Simulation summary

1T-HfSe2
functional: CHGNet 0.3.0+D3(BJ) (machine-learned potential)
wavenumber of the lowest-lying optical phonon at the Brillouin zone centre (negative if imaginary): 88.43 cm-1

SnCdS2 (P4/mmm, no. 123)
functional: DFT (PBEsol)
wavenumber of the lowest-lying optical phonon at the Brillouin zone centre (negative if imaginary): 50.90 cm-1

SnSi3 (P3m1, no. 156), +3.6% uniaxial strain along [1-100], other dimensions held
functional: GFN1-xTB (tight binding)
wavenumber of the lowest-lying optical phonon at the Brillouin zone centre (negative if imaginary): 59.61 cm-1

Ga2AlAs3 (Imm2, no. 44), +4.5% biaxial strain in the (001) plane, other dimensions held
functional: GFN1-xTB (tight binding)
wavenumber of the lowest-lying optical phonon at the Brillouin zone centre (negative if imaginary): 67.09 cm-1

InTe-II, -2% uniaxial strain along [001]
functional: PBE+D3(BJ)
wavenumber of the lowest-lying optical phonon at the Brillouin zone centre (negative if imaginary): 80.84 cm-1

SiGe (R3m, no. 160), +1.6% biaxial strain in the (0001) plane
functional: PET-MAD-S 1.6 (machine-learned potential)
wavenumber of the lowest-lying optical phonon at the Brillouin zone centre (negative if imaginary): 102.2 cm-1

Co3Cu3Sb2 (P-4m2, no. 115)
functional: MACE-MPA-0 (machine-learned potential)
wavenumber of the lowest-lying optical phonon at the Brillouin zone centre (negative if imaginary): 85.74 cm-1

ZrSSe, 2D sheet, on the lattice of SnSSe
functional: DFT-LDA
wavenumber of the lowest-lying optical phonon at the Brillouin zone centre (negative if imaginary): 118.1 cm-1

Pt4AgAuIn2 (P4/mmm, no. 123)
functional: PET-OMat-S (machine-learned potential)
wavenumber of the lowest-lying optical phonon at the Brillouin zone centre (negative if imaginary): 61.30 cm-1

Ti4FeIr2Co (R-3m)
functional: MACE-MPA-0 (machine-learned potential)
wavenumber of the lowest-lying optical phonon at the Brillouin zone centre (negative if imaginary): 88.84 cm-1

NaBaCeAsO6 (F-43m), -4.5% biaxial strain in the (001) plane
functional: DFT (PBEsol)
wavenumber of the lowest-lying optical phonon at the Brillouin zone centre (negative if imaginary): -150.2 cm-1
average high-frequency dielectric constant: 4.878
isotropically averaged refractive index n(λ → ∞): 2.209
signed birefringence (nε − nω): -0.021

BaCoSnSe4 (I-4, no. 82)
functional: SevenNet-0 (machine-learned potential)
wavenumber of the lowest-lying optical phonon at the Brillouin zone centre (negative if imaginary): -35.82 cm-1

PdNi3Ge4 (Pm, no. 6)
functional: PET-OMat-S (machine-learned potential)
wavenumber of the lowest-lying optical phonon at the Brillouin zone centre (negative if imaginary): 92.74 cm-1

hexagonal diamond Si (P6_3/mmc, no. 194), -2.25% biaxial strain in the (0001) plane, other dimensions held
functional: SCC-DFTB (tight binding)
wavenumber of the lowest-lying optical phonon at the Brillouin zone centre (negative if imaginary): 121.4 cm-1

AgWO3 (Pm-3m, no. 221)
functional: DFT (PBEsol)
wavenumber of the lowest-lying optical phonon at the Brillouin zone centre (negative if imaginary): 79.69 cm-1

Pb2HgCl6 (I4/mmm)
functional: SevenNet-0 (machine-learned potential)
wavenumber of the lowest-lying optical phonon at the Brillouin zone centre (negative if imaginary): -67.07 cm-1

HgSn2 (Fm-3m, no. 225)
functional: MACE-MPA-0 (machine-learned potential)
wavenumber of the lowest-lying optical phonon at the Brillouin zone centre (negative if imaginary): 56.84 cm-1

LuTaO4 (P-4m2)
functional: r2SCAN meta-GGA
wavenumber of the lowest-lying optical phonon at the Brillouin zone centre (negative if imaginary): -166.2 cm-1

gamma-GaSe (R3m, no. 160), +1% biaxial strain in the (0001) plane
functional: SevenNet-0+D3(BJ) (machine-learned potential)
wavenumber of the lowest-lying optical phonon at the Brillouin zone centre (negative if imaginary): 45.06 cm-1

Al2PAs (R3m, no. 160)
functional: RPBE
wavenumber of the lowest-lying optical phonon at the Brillouin zone centre (negative if imaginary): 92.62 cm-1

GeSi9 (I-4m2, no. 119)
functional: MACE-MPA-0 (machine-learned potential)
wavenumber of the lowest-lying optical phonon at the Brillouin zone centre (negative if imaginary): 96.80 cm-1

WAg (Cmmm, no. 65)
functional: EAM (force field)
wavenumber of the lowest-lying optical phonon at the Brillouin zone centre (negative if imaginary): 54.18 cm-1

zincblende InN, -1% biaxial strain in the (001) plane
functional: DFT (PBEsol)
wavenumber of the lowest-lying optical phonon at the Brillouin zone centre (negative if imaginary): 457.2 cm-1

AgLaO2 (R-3m, no. 166), on the lattice of KLaO2
functional: DFT-LDA
wavenumber of the lowest-lying optical phonon at the Brillouin zone centre (negative if imaginary): -67.05 cm-1
average high-frequency dielectric constant: 5.710
isotropically averaged refractive index n(λ → ∞): 2.390